Relaxed structures from a DFT study of interstitial H near the interface of Al2O3 on Ge(001)

They can include metastable forms and reference structures, such as a clean host or a free molecule. Learned potentials proposed many of the starting structures, and made any amorphous part.

A periodic cell (Al52Ge96H5O90, charge -1), relaxed in HSE06:
243
Lattice="11.3521 0 0 0 11.3521 0 0.9681 0.4424 29.8057" pbc="T T T"
O 8.538 8.692 0.091
Ge 4.978 10.465 0.516
Ge 7.431 1.391 0.708
Ge 3.703 3.635 0.731
Ge 10.622 4.737 0.763
Ge 1.079 6.451 0.771
Ge 7.481 7.359 0.785
Ge 2.076 1.746 0.903
Ge 9.898 9.664 0.87
Ge 5.86 2.899 1.862
Ge 5.832 8.658 1.999
Ge 3.291 0.045 2.1
Ge 0.242 2.901 2.061
Ge 2.954 5.565 2.054
Ge 8.83 5.736 2.083
Ge 0.21 8.356 2.078
Ge 8.737 11.352 2.193
Ge 4.429 7.11 3.34
Ge 1.707 9.923 3.344
Ge 7.272 4.31 3.353
Ge 4.618 1.503 3.527
Ge 10.204 1.457 3.475
Ge 1.625 4.24 3.605
Ge 10.137 7.134 3.624
Ge 7.303 9.921 3.551
Ge 8.714 2.89 4.82
Ge 5.907 5.756 4.802
Ge 3.056 8.514 4.831
Ge 0.322 11.383 4.828
Ge 3.125 2.861 4.933
Ge 5.954 11.401 4.945
Ge 0.215 5.684 4.97
Ge 8.737 8.57 4.982
Ge 1.698 1.44 6.317
Ge 7.37 1.48 6.328
Ge 4.528 4.339 6.286
Ge 10.124 4.275 6.309
Ge 1.658 7.137 6.318
Ge 7.305 7.128 6.321
Ge 4.478 9.96 6.261
Ge 10.215 10.015 6.293
Ge 5.935 2.916 7.712
Ge 11.591 2.881 7.694
Ge 3.105 5.736 7.714
Ge 8.748 5.719 7.721
Ge 5.906 8.587 7.704
Ge 11.598 8.575 7.717
Ge 3.11 11.377 7.719
Ge 8.813 11.432 7.728
Ge 4.523 1.477 9.131
Ge 1.666 4.318 9.118
Ge 7.359 4.313 9.139
Ge 4.502 7.178 9.121
Ge 10.17 7.152 9.142
Ge 1.668 9.994 9.117
Ge 7.351 10.007 9.119
Ge 10.208 1.497 9.155
Ge 3.058 2.87 10.537
Ge 5.954 5.774 10.496
Ge 3.073 8.587 10.52
Ge 11.651 11.441 10.529
Ge 8.778 2.911 10.558
Ge 11.624 5.755 10.561
Ge 8.756 8.59 10.554
Ge 5.984 11.461 10.565
Ge 4.524 4.343 11.836
Ge 4.484 10.032 11.889
Ge 10.2 10.065 11.902
Ge 1.66 1.473 12.035
Ge 7.41 1.518 12.038
Ge 10.227 4.297 11.968
Ge 1.67 7.225 11.992
Ge 7.322 7.166 11.979
Ge 5.912 3.011 13.322
Ge 3.151 5.738 13.268
Ge 8.813 5.743 13.338
Ge 5.849 8.633 13.318
Ge 11.606 8.733 13.369
Ge 3.127 11.396 13.41
Ge 8.934 11.479 13.43
Ge 11.532 2.829 13.477
Ge 7.33 10.07 14.611
Ge 4.631 1.471 14.74
Ge 1.775 4.287 14.656
Ge 10.171 7.278 14.697
Ge 7.427 4.305 14.785
Ge 4.453 7.174 14.76
Ge 1.625 10.134 14.929
Ge 10.107 1.597 15.16
Ge 11.755 5.871 15.854
Ge 6.444 0.489 15.988
Ge 6.251 6.052 16.003
Ge 8.543 8.566 16.031
Ge 3.093 2.779 16.114
Ge 2.773 8.347 16.154
Ge 7.924 2.473 16.38
Ge 0.567 0.444 16.565
O 7.45 7.241 16.671
O 1.494 7.058 16.818
H 11.042 5.196 17.039
O 1.758 1.909 17.093
O 6.382 3.163 17.368
O 3.608 9.12 17.439
O 9.105 9.498 17.362
H 5.933 11.508 17.375
O 3.576 3.547 17.642
O 5.773 5.861 17.725
O 8.715 2.357 18.049
O 11.701 11.011 18.077
O 6.488 9.172 18.189
Al 5.254 4.233 18.401
Al 1.847 3.173 18.58
Al 1.007 6.775 18.591
Al 6.602 7.37 18.55
Al 4.793 9.195 18.672
O 1.705 5.112 18.804
Al 7.067 2.44 18.974
O 11.416 3.092 18.981
Al 8.369 9.386 18.978
O 5.815 1.286 19.179
O 1.28 8.353 19.16
O 10.769 6.226 19.325
O 8.154 7.595 19.373
Al 11.712 9.803 19.377
Al 9.873 2.252 19.549
O 5.065 7.709 19.568
O 6.606 3.972 19.717
O 4.373 4.79 19.821
O 10.081 9.182 19.812
O 4.469 10.436 19.882
Al 11.214 4.603 20.041
O 7.741 10.685 20.022
O 2.494 3.04 20.226
Al 6.054 11.304 20.177
O 8.125 1.926 20.343
Al 2.724 4.954 20.331
Al 9.816 7.463 20.313
O 10.27 0.741 20.574
O 9.781 3.766 20.687
O 1.367 10.735 20.676
Al 3.112 10.53 21.047
Al 5.643 4.455 21.134
O 2.978 6.607 21.072
O 1.08 5.003 21.275
Al 4.548 7.538 21.275
Al 8.529 0.357 21.362
Al 8.417 3.148 21.616
O 5.688 6.164 21.648
Al 11.635 0.474 21.657
O 11.206 7.426 21.703
O 8.821 7.015 21.783
Al 2.748 2.428 21.876
Al 1.424 6.648 21.922
O 6.306 11.567 21.938
O 3.48 0.694 21.974
O 4.568 3.33 22.041
O 3.518 9.052 21.957
O 6.288 8.552 22.052
Al 7.11 7.013 22.224
O 0.999 1.92 22.324
O 7.261 4.237 22.316
O 8.785 1.711 22.596
O 8.517 10.381 22.668
Al 4.948 0.644 23.005
Al 10.071 7.152 23.038
Al 6.785 9.888 23.091
O 11.299 10.92 23.159
O 2.604 3.276 23.505
O 1.764 6.733 23.575
Al 3.86 9.147 23.711
Al 4.338 3.484 23.799
O 5.138 10.422 23.802
O 7.446 6.479 23.873
Al 9.768 10.31 23.967
Al 0.916 2.72 24.052
Al 7.165 4.607 24.098
O 10.446 5.832 24.181
O 4.479 7.648 24.189
O 10.015 8.51 24.161
O 4.872 1.847 24.264
Al 8.851 1.911 24.319
O 10.334 2.913 24.398
O 5.335 4.825 24.452
O 7.408 2.864 24.637
O 2.623 10.064 24.648
Al 1.073 10.944 24.567
Al 0.818 5.969 24.714
O 7.175 9.165 24.798
O 9.057 11.627 24.994
O 1.34 1.263 25.057
O 0.859 4.278 25.181
Al 4.894 6.414 25.279
Al 7.691 7.499 25.285
Al 10.017 4.427 25.359
O 8.275 4.825 25.591
O 11.254 10.105 25.596
Al 10.725 8.311 25.927
Al 5.25 1.498 26.006
O 12.02 7.047 26.108
O 6.616 11.73 26.151
O 6.333 6.944 26.295
Al 6.475 9.982 26.269
O 3.77 0.621 26.45
O 3.658 5.964 26.45
O 9.049 7.689 26.382
Al 3.295 10.183 26.391
Al 7.346 3.516 26.537
Al 2.157 1.471 26.743
O 5.672 3 26.732
O 2.754 3.135 26.655
Al 8.408 11.743 26.724
O 8.503 2.215 26.944
O 4.932 9.602 26.949
Al 0.939 3.847 26.97
O 10.477 4.049 27.043
O 2.8 8.537 26.954
Al 2.142 6.886 27.218
O 7.948 9.998 27.329
O 1.744 11.019 27.262
Al 3.484 4.489 27.449
O 11.975 2.179 27.53
Al 11.3 10.609 27.457
O 10.006 0.424 27.574
O 10.715 8.946 27.647
Al 10.149 2.297 27.783
O 1.786 5.15 27.809
Al 8.991 8.684 27.933
O 6.97 4.861 27.996
Al 6.553 6.63 28.051
H 6.134 4.44 28.296
Al 3.979 8.524 28.386
O 4.537 4.476 28.834
O 5.297 7.478 28.849
O 8.035 7.416 28.852
H 5.567 10.43 28.946
O 2.554 7.318 28.958
Al 2.217 11.03 29.033
O 2.678 1.35 29.196
H 11.005 4.853 29.207
O 11.828 10.746 29.329
O 3.378 9.855 29.401
O 9.583 2.537 29.465
O 7.247 0.679 29.788

A periodic cell (Al52Ge96H5O90, charge -1), relaxed in HSE06:
243
Lattice="11.3521 0 0 0 11.3521 0 0.9681 0.4424 29.8057" pbc="T T T"
O 8.54 8.704 0.094
Ge 4.979 10.46 0.526
Ge 7.437 1.38 0.728
Ge 10.623 4.723 0.711
Ge 3.723 3.602 0.765
Ge 1.088 6.421 0.76
Ge 7.498 7.357 0.787
Ge 2.069 1.735 0.901
Ge 9.909 9.661 0.875
Ge 5.871 2.879 1.902
Ge 0.231 2.897 2.041
Ge 5.838 8.647 1.998
Ge 3.286 0.036 2.104
Ge 2.956 5.545 2.058
Ge 8.849 5.721 2.075
Ge 0.222 8.335 2.068
Ge 8.742 11.336 2.207
Ge 4.431 7.097 3.338
Ge 1.707 9.909 3.344
Ge 7.284 4.312 3.36
Ge 4.617 1.481 3.543
Ge 10.209 1.453 3.474
Ge 1.621 4.219 3.6
Ge 10.142 7.125 3.62
Ge 7.305 9.905 3.558
Ge 8.721 2.884 4.823
Ge 5.911 5.749 4.805
Ge 3.059 8.502 4.83
Ge 0.324 11.374 4.826
Ge 3.123 2.847 4.937
Ge 0.22 5.673 4.965
Ge 8.743 8.556 4.984
Ge 5.957 11.383 4.955
Ge 1.698 1.427 6.321
Ge 7.374 1.472 6.327
Ge 4.528 4.33 6.284
Ge 10.13 4.267 6.311
Ge 1.661 7.126 6.316
Ge 7.309 7.118 6.324
Ge 4.48 9.944 6.267
Ge 10.217 10.006 6.292
Ge 5.937 2.908 7.71
Ge 11.594 2.872 7.696
Ge 3.107 5.727 7.714
Ge 8.752 5.71 7.722
Ge 5.91 8.576 7.708
Ge 11.601 8.566 7.714
Ge 3.113 11.365 7.721
Ge 8.815 11.424 7.728
Ge 4.525 1.469 9.13
Ge 1.669 4.31 9.118
Ge 7.361 4.304 9.138
Ge 10.173 7.145 9.14
Ge 4.505 7.168 9.123
Ge 1.671 9.984 9.117
Ge 7.354 10.001 9.119
Ge 10.21 1.489 9.155
Ge 3.061 2.863 10.536
Ge 5.957 5.766 10.495
Ge 3.076 8.579 10.521
Ge 11.654 11.433 10.527
Ge 8.78 2.904 10.557
Ge 11.627 5.749 10.56
Ge 8.759 8.583 10.553
Ge 5.986 11.455 10.565
Ge 4.527 4.337 11.834
Ge 4.486 10.025 11.888
Ge 10.202 10.058 11.9
Ge 1.662 1.466 12.032
Ge 7.412 1.512 12.037
Ge 10.228 4.292 11.966
Ge 1.672 7.219 11.991
Ge 7.325 7.16 11.977
Ge 5.915 3.007 13.32
Ge 3.154 5.733 13.266
Ge 8.816 5.739 13.336
Ge 5.853 8.628 13.317
Ge 11.608 8.729 13.368
Ge 3.129 11.391 13.409
Ge 8.937 11.473 13.427
Ge 11.534 2.825 13.473
Ge 7.334 10.066 14.611
Ge 4.632 1.466 14.736
Ge 1.777 4.284 14.652
Ge 10.173 7.274 14.697
Ge 7.43 4.303 14.783
Ge 4.456 7.17 14.756
Ge 1.626 10.13 14.928
Ge 10.11 1.591 15.153
Ge 11.758 5.869 15.852
Ge 6.447 0.487 15.983
Ge 6.257 6.053 16
Ge 8.55 8.566 16.033
Ge 3.095 2.777 16.107
Ge 2.776 8.345 16.149
Ge 7.933 2.468 16.37
Ge 0.566 0.442 16.563
O 7.451 7.245 16.673
O 1.498 7.056 16.815
H 11.045 5.194 17.036
O 1.758 1.907 17.087
O 6.383 3.162 17.365
O 3.613 9.121 17.431
O 9.109 9.496 17.367
H 5.937 11.506 17.37
O 3.577 3.546 17.634
O 5.777 5.862 17.722
O 8.716 2.354 18.042
O 11.695 11.021 18.082
O 6.491 9.179 18.193
Al 5.256 4.232 18.389
Al 6.607 7.373 18.545
Al 1.844 3.17 18.568
Al 1.011 6.779 18.588
Al 4.793 9.197 18.666
O 1.702 5.111 18.792
Al 7.066 2.438 18.963
O 11.414 3.088 18.975
Al 8.372 9.387 18.982
O 1.281 8.36 19.149
O 5.815 1.282 19.174
O 10.774 6.231 19.326
O 8.154 7.596 19.377
Al 11.71 9.805 19.375
Al 9.872 2.251 19.543
O 5.065 7.711 19.562
O 6.613 3.971 19.716
O 4.376 4.799 19.805
O 10.083 9.184 19.819
O 4.464 10.434 19.88
Al 11.213 4.602 20.03
O 7.743 10.684 20.028
O 2.495 3.036 20.212
Al 6.054 11.299 20.17
O 8.125 1.925 20.332
Al 2.725 4.951 20.315
Al 9.823 7.465 20.317
O 10.264 0.75 20.587
O 9.775 3.771 20.673
O 1.36 10.736 20.679
Al 3.106 10.526 21.043
Al 5.641 4.47 21.118
O 2.973 6.606 21.055
O 1.083 4.988 21.262
Al 4.538 7.539 21.262
Al 8.525 0.366 21.366
Al 8.404 3.161 21.593
O 5.693 6.176 21.641
Al 11.63 0.475 21.663
O 11.218 7.419 21.716
O 8.827 7.022 21.783
Al 2.726 2.432 21.867
Al 1.429 6.622 21.928
O 6.295 11.568 21.933
O 3.466 0.698 21.964
O 4.562 3.344 22.013
O 3.516 9.051 21.96
O 6.289 8.569 22.057
Al 7.113 7.032 22.217
O 0.99 1.926 22.327
O 7.261 4.242 22.324
O 8.735 1.734 22.596
O 8.515 10.405 22.683
Al 4.933 0.646 22.985
Al 10.073 7.156 23.046
Al 6.78 9.908 23.091
O 11.291 10.933 23.168
O 2.602 3.281 23.499
O 1.811 6.661 23.57
Al 3.853 9.149 23.716
Al 4.336 3.51 23.755
O 5.125 10.437 23.803
O 7.451 6.503 23.869
Al 9.763 10.328 23.996
Al 0.909 2.729 24.065
Al 7.173 4.633 24.092
O 4.865 1.867 24.234
O 10.459 5.836 24.182
O 4.471 7.657 24.216
O 10.001 8.52 24.162
Al 8.821 1.929 24.314
O 10.312 2.914 24.387
O 5.342 4.836 24.43
Al 1.068 10.953 24.574
O 7.366 2.87 24.697
Al 0.831 5.971 24.731
O 2.608 10.053 24.658
O 7.168 9.203 24.804
O 9.021 11.657 25.01
O 1.335 1.271 25.066
O 0.843 4.268 25.199
Al 4.893 6.419 25.294
Al 7.699 7.538 25.273
Al 10.047 4.425 25.362
O 8.291 4.834 25.571
O 11.221 10.135 25.589
Al 10.737 8.318 25.932
Al 5.206 1.498 25.959
O 12.05 7.094 26.074
O 6.584 0.428 26.181
O 6.35 6.958 26.282
Al 6.468 10.017 26.277
O 3.752 0.622 26.436
O 9.046 7.717 26.383
Al 3.285 10.144 26.403
Al 7.343 3.56 26.532
O 3.763 5.8 26.498
O 2.76 3.137 26.703
O 5.512 3.114 26.665
Al 8.388 0.427 26.75
Al 2.139 1.471 26.761
O 2.865 8.448 26.933
O 8.419 2.236 27.034
Al 0.98 3.88 27.026
O 10.457 4.009 27.041
O 4.936 9.626 26.957
Al 4.044 4.165 27.236
Al 2.18 6.784 27.262
O 7.941 10.03 27.335
O 1.743 10.992 27.258
Al 11.286 10.635 27.46
O 9.999 0.461 27.565
O 11.984 2.184 27.554
O 10.713 8.972 27.648
Al 10.144 2.323 27.801
O 1.592 5.242 27.856
Al 8.992 8.71 27.935
O 7.001 4.87 27.95
Al 6.588 6.658 28.032
H 6.232 4.476 28.43
Al 3.992 8.497 28.396
O 8.059 7.422 28.847
O 4.672 4.39 28.857
O 5.34 7.485 28.851
O 2.617 7.312 28.982
H 5.565 10.429 28.955
Al 2.217 11.021 29.033
O 2.706 1.335 29.184
H 10.928 4.826 29.199
O 11.823 10.769 29.333
O 3.38 9.847 29.381
O 9.595 2.533 29.497
O 7.238 0.688 29.795

A periodic cell (Al52Ge96H4O90), relaxed in r2SCAN:
242
Lattice="11.3521 0 0 0 11.3521 0 0.9681 0.4424 29.8057" pbc="T T T"
O 8.568 8.733 0.143
Ge 4.995 10.465 0.469
Ge 3.776 3.64 0.648
Ge 10.642 4.716 0.585
Ge 7.488 1.381 0.708
Ge 1.118 6.399 0.711
Ge 7.521 7.364 0.782
Ge 2.125 1.757 0.857
Ge 9.942 9.673 0.872
Ge 5.916 2.919 1.882
Ge 0.257 2.913 1.973
Ge 3.017 5.564 2.043
Ge 8.9 5.719 2.035
Ge 5.846 8.656 1.969
Ge 3.32 0.05 2.075
Ge 0.285 8.341 2.066
Ge 8.782 11.34 2.244
Ge 7.334 4.336 3.332
Ge 4.452 7.125 3.319
Ge 1.75 9.93 3.318
Ge 10.248 1.488 3.445
Ge 4.643 1.508 3.501
Ge 1.644 4.239 3.545
Ge 7.302 9.918 3.531
Ge 10.167 7.138 3.578
Ge 8.758 2.909 4.823
Ge 5.929 5.758 4.793
Ge 3.085 8.525 4.836
Ge 0.349 11.385 4.816
Ge 3.131 2.862 4.917
Ge 0.246 5.688 4.949
Ge 8.764 8.563 4.969
Ge 5.974 11.412 4.95
Ge 1.717 1.441 6.303
Ge 7.4 1.493 6.306
Ge 4.541 4.339 6.257
Ge 10.162 4.29 6.301
Ge 1.679 7.14 6.293
Ge 7.328 7.128 6.303
Ge 4.502 9.968 6.257
Ge 10.232 10.02 6.266
Ge 0.264 2.885 7.698
Ge 5.954 2.922 7.703
Ge 3.123 5.738 7.707
Ge 8.772 5.726 7.721
Ge 0.264 8.579 7.708
Ge 5.928 8.587 7.704
Ge 3.127 11.382 7.721
Ge 8.832 11.436 7.722
Ge 4.544 1.481 9.116
Ge 10.224 1.5 9.143
Ge 1.691 4.321 9.109
Ge 7.377 4.318 9.125
Ge 4.52 7.177 9.108
Ge 10.19 7.16 9.13
Ge 1.685 9.995 9.104
Ge 7.37 10.011 9.106
Ge 3.085 2.876 10.536
Ge 5.968 5.773 10.496
Ge 3.09 8.588 10.519
Ge 11.664 11.44 10.529
Ge 8.792 2.912 10.556
Ge 11.64 5.756 10.555
Ge 8.773 8.599 10.553
Ge 5.993 11.458 10.561
Ge 4.544 4.345 11.837
Ge 4.496 10.031 11.883
Ge 10.216 10.065 11.898
Ge 1.685 1.47 12.016
Ge 7.421 1.513 12.025
Ge 10.243 4.299 11.955
Ge 1.688 7.22 11.977
Ge 7.335 7.173 11.965
Ge 5.925 3.001 13.329
Ge 3.165 5.738 13.273
Ge 8.829 5.751 13.33
Ge 5.859 8.634 13.325
Ge 11.616 8.724 13.364
Ge 3.134 11.39 13.415
Ge 8.941 11.477 13.433
Ge 11.554 2.832 13.464
Ge 7.343 10.063 14.616
Ge 4.643 1.453 14.744
Ge 1.79 4.285 14.65
Ge 10.19 7.272 14.696
Ge 7.444 4.312 14.764
Ge 4.457 7.182 14.759
Ge 1.617 10.128 14.917
Ge 10.118 1.614 15.13
Ge 11.755 5.85 15.854
Ge 6.436 0.451 16.009
Ge 6.265 6.055 15.998
Ge 8.561 8.56 16.035
Ge 3.106 2.775 16.106
Ge 2.752 8.341 16.164
Ge 7.871 2.474 16.39
Ge 0.559 0.452 16.575
O 7.483 7.218 16.657
O 1.48 7.047 16.823
H 11.028 5.157 17.016
O 1.756 1.91 17.084
O 6.362 3.157 17.339
O 3.583 9.135 17.438
O 9.105 9.504 17.367
H 5.936 11.559 17.426
O 3.579 3.554 17.628
O 5.764 5.867 17.714
O 8.689 2.335 18.038
O 11.689 11.014 18.078
O 6.463 9.146 18.16
Al 5.227 4.241 18.392
Al 1.818 3.175 18.57
Al 0.996 6.775 18.61
Al 6.577 7.359 18.578
Al 4.773 9.189 18.676
O 1.693 5.105 18.784
Al 7.045 2.433 18.978
O 11.388 3.084 18.959
Al 8.36 9.374 18.986
O 5.789 1.27 19.137
O 1.272 8.366 19.148
O 10.752 6.226 19.328
O 8.137 7.584 19.377
Al 11.69 9.804 19.395
Al 9.852 2.233 19.543
O 5.042 7.704 19.579
O 6.578 3.973 19.685
O 4.353 4.803 19.809
O 10.061 9.171 19.828
O 4.446 10.431 19.884
Al 11.179 4.593 20.037
O 7.705 10.669 20.013
O 2.478 3.023 20.201
Al 6.023 11.31 20.178
O 8.09 1.92 20.343
Al 2.705 4.946 20.326
Al 9.791 7.448 20.341
O 10.247 0.703 20.522
O 9.752 3.754 20.674
O 1.341 10.734 20.681
Al 5.633 4.45 21.13
O 2.94 6.607 21.056
Al 3.086 10.524 21.057
O 1.057 4.976 21.259
Al 4.515 7.53 21.288
Al 8.5 0.334 21.356
Al 8.406 3.133 21.634
Al 11.589 0.475 21.652
O 5.646 6.153 21.665
O 11.178 7.398 21.726
O 8.784 7.001 21.806
Al 2.694 2.415 21.86
Al 1.398 6.612 21.938
O 6.295 11.608 21.923
O 3.454 0.692 21.976
O 4.538 3.319 22.008
O 3.5 9.047 21.968
O 6.27 8.533 22.084
O 0.951 1.924 22.311
O 7.234 4.235 22.299
Al 7.075 6.974 22.276
O 8.869 1.677 22.551
O 8.489 10.375 22.686
Al 4.938 0.669 22.999
Al 10.033 7.136 23.069
Al 6.772 9.863 23.125
O 11.271 10.927 23.159
O 2.551 3.296 23.473
O 1.779 6.644 23.579
Al 4.278 3.51 23.75
Al 3.85 9.156 23.721
O 5.132 10.442 23.802
O 7.415 6.433 23.923
Al 9.751 10.317 23.993
Al 0.873 2.738 24.063
Al 7.118 4.5 24.142
O 10.403 5.816 24.219
O 4.466 7.662 24.226
O 10.008 8.518 24.165
O 4.802 1.877 24.259
Al 8.819 1.89 24.271
O 10.297 2.902 24.408
O 5.287 4.807 24.45
O 7.341 2.751 24.502
Al 1.063 10.961 24.557
Al 12.146 5.955 24.742
O 2.612 10.073 24.655
O 7.143 9.153 24.836
O 9.015 11.639 25.021
O 1.332 1.279 25.06
O 0.837 4.263 25.215
Al 4.87 6.408 25.302
Al 7.64 7.469 25.331
Al 9.968 4.399 25.39
O 8.201 4.722 25.638
O 11.234 10.136 25.593
Al 10.728 8.318 25.926
Al 5.245 1.545 25.966
O 12.044 7.11 26.066
O 6.582 0.426 26.186
Al 6.47 10.015 26.291
O 6.298 6.904 26.354
O 9.034 7.695 26.381
Al 3.29 10.175 26.397
O 3.776 0.65 26.451
O 3.687 5.819 26.473
Al 2.156 1.498 26.743
O 5.542 3.147 26.733
O 2.762 3.174 26.695
Al 8.37 0.458 26.759
Al 7.337 3.722 26.942
O 2.86 8.481 26.94
Al 0.978 3.902 27.031
O 4.938 9.64 26.996
O 8.371 2.258 27.133
O 10.435 4.005 27.059
Al 4.074 4.188 27.203
Al 2.171 6.8 27.236
O 1.752 11.008 27.26
O 7.939 10.046 27.352
Al 11.287 10.64 27.435
O 10.005 0.477 27.553
O 12.001 2.2 27.564
O 10.695 8.982 27.654
Al 10.158 2.319 27.794
O 1.489 5.3 27.888
Al 8.97 8.703 27.904
Al 6.555 6.556 28.141
O 7.058 4.904 28.197
Al 4.024 8.525 28.391
O 4.355 4.58 28.867
O 5.354 7.527 28.926
O 8.059 7.468 28.872
H 5.585 10.489 28.877
O 2.641 7.332 28.963
Al 2.234 11.032 29.021
H 10.828 4.814 29.142
O 2.743 1.346 29.161
O 11.835 10.793 29.335
O 3.395 9.861 29.419
O 9.693 2.517 29.535
O 7.304 0.672 29.792
